Calculated properties

We ran optB88-vdW//rev-vdW-DF2 on CH3C(O)CHCHC(CC)CC(a) → CH2C(O)CHCHC(CC)CC(a) + H(a) on the Ru(10-11) facet (remark: the same calculation in rev-vdW-DF2 missed its lab check; the barrier may be far too high, as the path may not begin at the reactant's lowest pose) and found that its activation barrier from the adsorbed reactant is 0.68 eV. When CO2* → CO* + O* on Mo(110) precovered with 10.7 × 10¹⁴ CO cm⁻² (1.12 nm² cell) is calculated with optB88-vdW//rev-vdW-DF2 (remark: the same calculation in rev-vdW-DF2 missed its lab check on clean surfaces' barriers; the saddle is mainly another motion than the bond's breaking), the activation barrier from the adsorbed reactant is 0.57 eV and the reverse activation barrier from the separately adsorbed products is 1.45 eV.